First-principles data

- 4H-SiC [P63mc], vacancy of C next to a vacancy of C, 4H polytype, charge -1, spin 1/2, on the quasi-cubic site of C and the quasi-cubic site of C, about C1 symmetry, nucleus: Si with 4 C at 1.88 to 1.89 Å, 3.05 Å from the atom with the most spin: HSE06 hybrid DFT spin density integrated over the atom's Voronoi cell 0.018 electrons, s contribution to the site's PAW-sphere spin magnetisation 0.003 electrons, PAW-sphere p spin population of the atom 0.006 electrons, d-orbital spin population in the atom's PAW sphere 0.003 electrons
- monoclinic hafnium oxide, molybdenum interstitial defect, charge +2, spin 1, about Ci symmetry, nucleus: Hf with 7 O at 2.05 to 2.30 Å and 1 Mo at 2.56 Å, 2.56 Å from the atom with the most spin, mean of 2 alike: HSE06 hybrid DFT (remark: the ground state is unsure) spin density integrated over the atom's Voronoi cell -0.014 electrons, d-orbital spin population in the atom's PAW sphere -0.017 electrons
- diamond cubic silicon, tin-vacancy complex, charge -1, spin 1/2, about C2h symmetry, nucleus: Si with 4 Si at 2.35 to 2.36 Å, 3.89 Å from the atom with the most spin, mean of 4 alike: DD-PBE0 on HSE06 geometries (remark: sensitive to the k-mesh) spin density integrated over the atom's Voronoi cell 0.016 electrons
- cubic Y2O3 [Ia-3], vacancy of O next to a vacancy of O, charge +1, spin 1/2, about C2 symmetry, nucleus: Y with 4 O at 2.23 to 2.24 Å, with the most spin: HSE06 hybrid DFT spin density integrated over the atom's Voronoi cell 0.180 electrons, s contribution to the site's PAW-sphere spin magnetisation -0.003 electrons, PAW-sphere p spin population of the atom 0.038 electrons, d-orbital spin population in the atom's PAW sphere 0.062 electrons, f-electron spin density integrated over the atomic PAW sphere 0.002 electrons
- zinc-blende SiGe [F-43m], vacancy of Si, an ordered alloy, charge +1, spin 1/2, about C3v symmetry, nucleus: Ge with 3 Si at 2.40 to 2.42 Å, 3.78 Å from the atom with the most spin, mean of 3 alike: DD-PBE0 on HSE06 geometries (remark: sensitive to the k-mesh) spin density integrated over the atom's Voronoi cell 0.043 electrons
- β-silicon nitride, substitutional germanium impurity at the silicon site neighboring a hydrogen interstitial defect, charge 0, spin 1/2, about Cs symmetry, nucleus: Si with 4 N at 1.71 to 1.74 Å, 2.91 Å from the atom with the most spin, mean of 2 alike: DD-PBE0 on HSE06 geometries (remark: this charge is never the stable one) spin density integrated over the atom's Voronoi cell 0.001 electrons
- zincblende gallium arsenide [F-43m], gallium vacancy neighboring a hydrogen interstitial defect, charge 0, spin 1, about Cs symmetry, nucleus: As with 3 Ga at 2.44 to 2.47 Å, 3.68 Å from the atom with the most spin: r2SCAN on HSE06 geometries (remark: the ground state is unsure) spin density integrated over the atom's Voronoi cell 0.204 electrons
- α-quartz silica, iron interstitial defect, charge +1, spin 3/2, about C2 symmetry, nucleus: Si with 4 O at 1.59 to 1.65 Å, 2.73 Å from the atom with the most spin: DD-PBE0 on HSE06 geometries spin density integrated over the atom's Voronoi cell -0.001 electrons
- cubic diamond (carbon), NV center, charge -2, spin 1/2, about Cs symmetry, nucleus: C with 4 C at 1.49 to 1.55 Å, 1.49 Å from the atom with the most spin, mean of 2 alike: r2SCAN on HSE06 geometries spin density integrated over the atom's Voronoi cell -0.007 electrons
- diamond-cubic germanium, single vacancy neighboring an oxygen interstitial defect, at the measured lattice, charge -1, spin 1/2, about Cs symmetry, nucleus: Ge with 3 Ge at 2.46 to 2.55 Å, with the most spin: DD-PBE0 on HSE06 geometries (remark: probably depends on the cell's size; sensitive to the k-mesh) spin density integrated over the atom's Voronoi cell 0.161 electrons
- sinoite (disilicon dinitride oxide), nitrogen antisite on the oxygen site, charge +1, spin 1, about Cs symmetry, nucleus: Si with 4 N at 1.69 to 1.77 Å, 1.77 Å from the atom with the most spin, mean of 2 alike: PBEsol on HSE06 geometries (remark: HSE06, which gave the structure, may spread the hole too far) spin density integrated over the atom's Voronoi cell -0.007 electrons
- HZO [Pc], substitutional copper impurity at the hafnium site, polar orthorhombic phase, Hf and Zr in alternate (001) planes, charge -1, spin 1, about C1 symmetry, nucleus: Zr with 7 O at 2.04 to 2.28 Å, 3.5 Å from the atom with the most spin: r2SCAN on HSE06 geometries spin density integrated over the atom's Voronoi cell 0.004 electrons
- IGZO [P2/m], substitutional mercury impurity at the gallium site, Ga and Zn ordered in rows, charge 0, spin 1/2, about Cs symmetry, nucleus: Hg with 5 O at 2.09 to 2.21 Å, part of the defect, 2.18 Å from the atom with the most spin: PBEsol on HSE06 geometries spin density integrated over the atom's Voronoi cell 0.178 electrons
- anatase titanium dioxide [I41/amd], substitutional iron impurity at the titanium site, charge 0, spin 2, about D2d symmetry, nucleus: Ti with 6 O at 1.88 to 2.01 Å, 3.04 Å from the atom with the most spin, mean of 4 alike: HSE06 hybrid DFT spin density integrated over the atom's Voronoi cell 0.006 electrons, s contribution to the site's PAW-sphere spin magnetisation 0.001 electrons, PAW-sphere p spin population of the atom 0.001 electrons, d-orbital spin population in the atom's PAW sphere 0.005 electrons
- B4 zinc oxide, substitutional tin impurity at the zinc site, charge +1, spin 1/2, about C3v symmetry, nucleus: Sn with 4 O at 2.01 to 2.02 Å, part of the defect and with the most spin: PBEsol on HSE06 geometries (remark: probably depends on the cell's size) spin density integrated over the atom's Voronoi cell 0.103 electrons